Computed values

| Crystal | Symmetry | System | Functional | Lattice thermal conductivity along the most conductive direction at 300 K from the Boltzmann transport equation with HSE06 [W m⁻¹ K⁻¹] | κ_L,avg (300 K, isotopically pure, BTE, HSE06) [W m⁻¹ K⁻¹] | Proportion of heat-carrying phonon scattering due to 4-phonon interactions at 300 K (Peierls-Boltzmann equation, HSE06 hybrid functional) [%] | Phonon MFP at 50% of cumulative κ_L at 300 K from the HSE06 Boltzmann transport equation [nm] | Lattice thermal conductivity κ_a at 300 K (Boltzmann transport, HSE06 hybrid functional) [W m⁻¹ K⁻¹] | κ_L along b at 300 K (BTE, HSE06) [W m⁻¹ K⁻¹] |
|---|---|---|---|---|---|---|---|---|---|
| YGaTeO6 | #163 | temperature: 300 | HSE06 | 11.61 | 10.74 | 2.7 | 51.3 | 11.61 | 11.61 |
| CdZnAlSbTe2 | #8 | temperature: 300 | HSE06 | 6.96 | 6.55 | 14.0 | 195.0 | 6.11 | 6.96 |
| Ge3AsP2 | #12 | temperature: 300 | HSE06+D3 | 32.82 | 20.18 | 5.6 | 97.6 | 8.86 | 32.82 |
| wolframite-type scandium tantalate | - | temperature: 300 | HSE06 | 12.07 | 9.67 | 3.3 | 41.7 | 9.93 | 7.01 |